Computed values

r²SCAN+rVV10 gives InSbSe (space group Cm) a CB effective mass m_n* within the layers of 0.30 mₑ, an electron effective mass m_n* (density of states) of 0.27 mₑ, an effective density of states at the conduction band edge at 300 K of 3.5e+18 cm^-3, an energy of the next conduction band above the lowest one of 1.13 eV, a m_h* of 0.64 mₑ and a hole eff. mass (in-plane) of 1.1 mₑ.

r²SCAN+rVV10 gives K3LiPa2S6 (space group C2/m, No. 12) an EFG V_zz (Li) of 0.031 ×10²¹ V/m², an asymmetry parameter of the electric field gradient at Li of 0.27, an unsigned quadrupole coupling constant (QCC) of Li of 0.030 MHz and a highest NQR transition frequency for Li of 0.015 MHz.

r²SCAN+U gives CoTe6O13 (space group P-1) an electron effective mass m_n* (density of states) of 7.8 mₑ, an effective density of states at the conduction band edge at 300 K of 5.5e+20 cm^-3, a CB1–CB2 separation within the CBM spin channel of 0.02 eV, a m_h* of 23 mₑ, a hole density-of-states effective mass of 10 mₑ and a valence band effective density of states N_v at 300 K of 8.1e+20 cm^-3.

DFT (r2SCAN) predicts that BiFeSe (space group P21/c, No. 14) has a minimum iron–selenium bond distance d_min of 2.42 Å and a minimum bismuth–iron bond distance d_min of 2.80 Å.

DFT (r2SCAN) gives PuRu2SiC (space group Cmcm) an average volume of plutonium atoms by Bader partitioning of 18.6 Å³, an average volume of ruthenium atoms by Bader partitioning of 16.6 Å³, an average volume of silicon atoms by Bader partitioning of 12.9 Å³ and an average volume of carbon atoms by Bader partitioning of 11.1 Å³.

DFT (r2SCAN) predicts that Zr3CuAl3Si2 (space group P-62m, No. 189) has an elastic tensor component C11 of 225 GPa, an elastic tensor component C12 of 96.9 GPa, an elastic tensor component C13 of 89.5 GPa, an elastic tensor component C33 of 221 GPa and an elastic tensor component C44 of 113 GPa.

DFT (r2SCAN) gives Sc8Ni2Ru (space group C2/m, No. 12) an elastic tensor component C46 of 8.4 GPa.

DFT (r2SCAN) gives Y2Co (space group C2/m) an EFG V_zz (Co) of -2.79 ×10²¹ V/m², an asymmetry parameter of the electric field gradient at Co of 0.59, an unsigned quadrupole coupling constant (QCC) of Co of 28.4 MHz and a highest NQR transition frequency for Co of 5.85 MHz.

DFT (r2SCAN) predicts that Sc5MgRh4 (space group P4/mmm, No. 123) has a minimum scandium–rhodium bond distance d_min of 2.75 Å and a minimum scandium–magnesium bond distance d_min of 3.19 Å.

hybrid DFT (HSE06) predicts that Cr3TeO8 (space group P63mc, No. 186) has a highest Cr on-site moment magnitude within atom-centered spheres of 2.25 μB and a highest O on-site moment magnitude within atom-centered spheres of 0.31 μB.

DFT (r2SCAN) gives Y4Rh3 (space group R-3m, No. 166) (remark: metallic, and in good metals electrons carry most of the heat) a Pugh's ductility index (B/G) of 2.73, a speed of sound (longitudinal) of 4.39 km/s, a shear sound velocity of 2.18 km/s, a mean sound speed of 2.45 km/s, a Debye temp. of 258 K and a minimum phonon thermal conductivity of 0.61 W/m·K.

DFT (r2SCAN) gives Ni2Pd3Au (space group P4/mmm, No. 123) a maximum ρλ over the transport axes of 11.5 ×10⁻¹⁶ Ω m² and a spin polarization of the current of 46 %.

r²SCAN+rVV10 gives C11H10O3N2S (space group Cm, No. 8) an electron effective mass m_n* (density of states) of 14 mₑ, an effective density of states at the conduction band edge at 300 K of 1.3e+21 cm^-3, an energy of the next conduction band above the lowest one of 0.11 eV, a m_h* of 7.0 mₑ, a hole density-of-states effective mass of 6.3 mₑ and a valence band effective density of states N_v at 300 K of 4e+20 cm^-3.

r²SCAN+rVV10 gives Rb2NdBiS4 (space group P2/m) (remark: 4f levels left out) a theoretical bandgap energy of 2.36 eV.

r²SCAN+rVV10 shifted to the HSE06 gap predicts that Ca2P2S6 (space group R-3, No. 148) has a refractive index for 589 nm light polarised normal to the c axis of 2.36 and a real part of the refractive index for E ∥ c at 589 nm of 2.14.

DFT (r2SCAN) predicts that V6MnGa5 (space group Cmmm, No. 65) has a V 3d PDOS at E_F (states/eV/V atom) of 0.46, a Mn 3d PDOS at E_F (states/eV/Mn atom) of 0.51, a Ga 4s PDOS at E_F (states/eV/Ga atom) of 0.010 and a Ga 4p PDOS at E_F (states/eV/Ga atom) of 0.096.

DFT (r2SCAN) gives Hf6NiSb2 (space group P-62m, No. 189) a lightness (L*) of 76, a colour parameter a* of 0.00, a CIELAB b* (+ yellow, − blue) of 3 and a C* value in CIELAB color space of 3.

DFT (r2SCAN) predicts that Y3PdSi3 (space group Imm2, No. 44) has an electronic density of states at the Fermi level N(E_F) of 0.62 per eV per atom.

r²SCAN+rVV10 gives tetragonal CsSnBr3 an average volume of cesium atoms by Bader partitioning of 42.2 Å³, an average volume of tin atoms by Bader partitioning of 22.3 Å³ and an average volume of bromine atoms by Bader partitioning of 41.5 Å³.

DFT (r2SCAN) predicts that Y2CoRh (space group P4/mmm, No. 123) has an EFG V_zz (Y) of -0.15 ×10²¹ V/m², an asymmetry parameter of the electric field gradient at Y of 0.00, an EFG V_zz (Co) of 0.47 ×10²¹ V/m², an asymmetry parameter of the electric field gradient at Co of 0.00, an unsigned quadrupole coupling constant (QCC) of Co of 4.81 MHz and a highest NQR transition frequency for Co of 1.03 MHz.

r²SCAN+U shifted to the HSE06 gap gives RbCdCrF6 (space group Imma) a n(0) of 1.50, an electronic dielectric constant of 2.26, a real refractive index (589 nm) of 1.51, a birefringence in the long-wavelength limit of 0.024, a refractive-index anisotropy at 589 nm of 0.026 and a V_d of 68.

DFT (r2SCAN) gives CePdCd (space group P-62m, No. 189) a volume per atom of 23.3 Å³/atom.

r²SCAN+rVV10 gives BaSrAu2Sb2 (space group P-3m1, No. 164) an average partial charge on barium by Bader partitioning of 1.35 e, an average partial charge on strontium by Bader partitioning of 1.46 e, an average partial charge on gold by Bader partitioning of -0.85 e and an average partial charge on antimony by Bader partitioning of -0.55 e.

r²SCAN+rVV10 gives Ac3SbS6 (space group Cmc21, No. 36) a minimum antimony–sulfur bond distance d_min of 2.48 Å and a minimum actinium–sulfur bond distance d_min of 2.91 Å.

r²SCAN+rVV10 predicts that CeCl2F2 (space group Cmmm) has a convex hull distance ΔE_hull of 76 meV atom⁻¹, a cohesive energy of 4.84 eV atom⁻¹ and a ρ of 4.16 g/cm³.

r²SCAN+rVV10 predicts that CaZrI6 (space group C2/c) has an average partial charge on calcium by Bader partitioning of 1.51 e, an average partial charge on zirconium by Bader partitioning of 2.05 e and an average partial charge on iodine by Bader partitioning of -0.59 e.

DFT (r2SCAN) gives NaY2SbO6 (space group R3, No. 146) a theoretical minimum direct band gap with spin-orbit coupling of 4.32 eV.

DFT (r2SCAN) gives BaPdPtGa (space group R3m) an EFG V_zz (Ba) of -16.7 ×10²¹ V/m², an asymmetry parameter of the electric field gradient at Ba of 0.00, an unsigned quadrupole coupling constant (QCC) of Ba of 95.3 MHz, a highest NQR transition frequency for Ba of 47.6 MHz, an EFG V_zz (Pd) of 8.66 ×10²¹ V/m² and an asymmetry parameter of the electric field gradient at Pd of 0.00.

DFT (r2SCAN) gives Ca3In2Ga (space group P-3m1, No. 164) an EFG V_zz (In) of -0.58 ×10²¹ V/m², an asymmetry parameter of the electric field gradient at In of 0.00, an unsigned quadrupole coupling constant (QCC) of In of 10.8 MHz, a highest NQR transition frequency for In of 1.80 MHz, an EFG V_zz (Ga) of 0.75 ×10²¹ V/m² and an asymmetry parameter of the electric field gradient at Ga of 0.00.

r²SCAN+rVV10 predicts that BiI2Br (space group C2/m) has a volume per atom of 40.9 Å³/atom.

DFT (r2SCAN) predicts that Zr6Co2Ir (space group Immm) has a number of electrons in occupied 4d states per Zr atom of 3.1, a centre of gravity of the occupied Zr 4d states with respect to the Fermi energy of -2.01 eV, a number of electrons in occupied 3d states per Co atom of 7.9, a centre of gravity of the occupied Co 3d states with respect to the Fermi energy of -2.05 eV, a number of electrons in occupied 5d states per Ir atom of 7.9 and a centre of gravity of the occupied Ir 5d states with respect to the Fermi energy of -3.19 eV.

r²SCAN+rVV10 gives PbPaCl6 (space group P-31c) a formation enthalpy of -1.95 eV atom⁻¹.